First-principles data

[r2SCAN+SOC] tetragonal MgLaRhGe2 (space group I-4m2, tetragonal), (100) surface, 8.3 Å thick film: workfunction = 3.32 eV
[GGA-PBEsol] RhMn3Te8 (space group R-3m): electronic DOS in a window of about ±0.4 eV centered on the Fermi energy = 0.466 states/eV per atom, degree of spin polarisation around EF = 24.27 %, max. atomic spin moment ms = 3.615 Bohr magnetons
[GGA-PBEsol] monoclinic La2CoPtO6 (space group P2_1/c, monoclinic), (010) surface, 11.6 Å thick film: surface energy σ = 1.05 J m-2
[MACE-MPA-0+D3(BJ) (machine-learned potential)] Cs2PdI2Cl4 (space group I4/mmm), neutral I-on-Cl antisite, 36-atom cell, from the pure elements: ΔEf = 0.61 eV
[r²SCAN] tetragonal UCo5Si3 (space group P4/mmm, tetragonal), point defect Ru_Co (14-fold site), 5% Ru doping: electronic DOS in a window of about ±0.4 eV centered on the Fermi energy = 0.579 states/eV per atom, degree of spin polarisation around EF = 43.57 %, net μ_spin per cell = 29.05 Bohr magnetons, max. atomic spin moment ms = 1.880 Bohr magnetons
[MACE-MPA-0 (machine-learned potential)] monoclinic PdAuBi4 (space group P2_1/c, monoclinic), (010) surface, 10.2 Å thick film: surface energy σ = 0.27 J m-2
[B3PW91] monoclinic MgVO2 (space group C2/m, monoclinic): theoretical largest gap near EF = 3.158 eV, theoretical highest occupied to lowest unoccupied eigenvalue gap = 3.158 eV, max. atomic spin moment ms = 2.540 Bohr magnetons
[vdW-DF2] orthorhombic TiVO4 (space group Pmma, orthorhombic), (110) surface, 7.9 Å thick film: net magnetic moment μ = 0.16 Bohr magnetons per atom